Calculated properties

compound & space group & theory & remark & K/μ & longitudinal sound velocity [km/s] & speed of sound (transverse waves) [km/s] & v$_{m}$ [km/s] & Debye temperature [K] & minimum lattice thermal conductivity κ$_{min}$ [W m⁻¹ K⁻¹] \\
\hline
C6H6N9Na3O3 & P-62c & r2SCAN+rVV10 & - & 2.10 & 5.25 & 2.83 & 3.16 & 428 & 1.3 \\
Mo4InAlC2 & P-6m2 & r²SCAN & metallic, and in good metals electrons carry most of the heat & 1.81 & 6.41 & 3.62 & 4.02 & 498 & 1.3 \\
MnRhO4 & I41md & r2SCAN+U & - & 2.45 & 7.73 & 3.97 & 4.45 & 618 & 1.9 \\
SrPt$_{6}$P$_{2}$ & Pa-3, no. 205 & r²SCAN & metallic, and in good metals electrons carry most of the heat & 3.48 & 4.23 & 1.93 & 2.17 & 251 & 0.68 \\
RbCoCl$_{3}$ & P6$_{3}$/mmc, no. 194 & r2SCAN+U+rVV10 & - & 2.96 & 3.20 & 1.55 & 1.74 & 178 & 0.41 \\
BaNi$_{8}$As$_{4}$ & I4/m, no. 87 & r²SCAN & metallic, and in good metals electrons carry most of the heat & 2.38 & 5.07 & 2.63 & 2.94 & 357 & 0.95 \\
nissonite (Cu$_{2}$Mg$_{2}$(PO$_{4}$)$_{2}$(OH)$_{2}$·5H$_{2}$O) & - & r2SCAN+rVV10 & - & 2.29 & 6.39 & 3.36 & 3.75 & 544 & 1.7 \\
ordered V$_{3}$Ge$_{0.5}$Si$_{0.5}$ & Pm-3, no. 200 & r²SCAN & metallic, and in good metals electrons carry most of the heat & 2.38 & 6.96 & 3.61 & 4.04 & 511 & 1.4 \\
Pd$_{2}$HfF$_{8}$ & C2/m, no. 12 & r²SCAN & - & 2.56 & 3.63 & 1.84 & 2.06 & 255 & 0.70 \\
Na$_{4}$SnO$_{3}$ & Cc, no. 9 & r²SCAN & - & 1.64 & 4.69 & 2.72 & 3.02 & 353 & 0.87 \\
GeAs$_{4}$Te$_{7}$ & P-3m1, no. 164 & r2SCAN+rVV10 & - & 1.44 & 3.38 & 2.03 & 2.24 & 221 & 0.45 \\
GaTeCl & Pnnm & r2SCAN+rVV10 & - & 1.45 & 3.09 & 1.85 & 2.05 & 199 & 0.40 \\
CoRh$_{3}$As$_{4}$ & Pm, no. 6 & r²SCAN & metallic, and in good metals electrons carry most of the heat & 2.27 & 5.27 & 2.78 & 3.11 & 374 & 0.98 \\
LiCa$_{2}$C$_{3}$H & P4/mbm, no. 127 & r²SCAN & - & 1.80 & 7.62 & 4.31 & 4.79 & 617 & 1.7 \\
Zr2MnPd & P4/mmm & r²SCAN & metallic, and in good metals electrons carry most of the heat & 2.52 & 4.64 & 2.36 & 2.65 & 297 & 0.74 \\
CaSc$_{3}$Se$_{4}$ & Cmmm, no. 65 & r²SCAN & metallic, and in good metals electrons carry most of the heat & 1.70 & 5.39 & 3.09 & 3.44 & 368 & 0.83 \\
La$_{2}$TaIr$_{4}$Si$_{3}$ & P-4m2, no. 115 & r²SCAN & metallic, and in good metals electrons carry most of the heat & 2.89 & 4.63 & 2.25 & 2.53 & 286 & 0.73 \\
YNbC$_{2}$ & R-3m, no. 166 & r²SCAN & metallic, and in good metals electrons carry most of the heat & 1.37 & 8.04 & 4.89 & 5.40 & 679 & 1.8 \\
HfZrFeSi$_{2}$ & C2/m, no. 12 & r²SCAN & metallic, and in good metals electrons carry most of the heat & 1.47 & 5.98 & 3.57 & 3.95 & 467 & 1.2 \\
Mn$_{2}$FeB$_{2}$ & Cmmm, no. 65 & r²SCAN & metallic, and in good metals electrons carry most of the heat & 1.44 & 7.71 & 4.63 & 5.12 & 731 & 2.2 \\
V$_{3}$Mn$_{2}$Al$_{2}$ & R-3m, no. 166 & r²SCAN & metallic, and in good metals electrons carry most of the heat & 1.21 & 6.64 & 4.16 & 4.59 & 571 & 1.5 \\
Cu2SnF8 & C2/m & r²SCAN & - & 2.68 & 4.27 & 2.13 & 2.39 & 307 & 0.88 \\
Sr$_{2}$LaIn$_{2}$Sb$_{4}$ & C2/m, no. 12 & r2SCAN+rVV10 & metallic, and in good metals electrons carry most of the heat & 3.90 & 2.80 & 1.23 & 1.38 & 129 & 0.29 \\
Tl$_{2}$PdSe$_{2}$ & Pbam, no. 55 & r2SCAN+rVV10 & - & 3.89 & 2.56 & 1.12 & 1.27 & 128 & 0.31 \\